gaseous COBr2, name: carbonyl bromide by PBE0-D3(BJ)//ωB97X-D3(BJ) → first vertical ionization energy 10.73 eV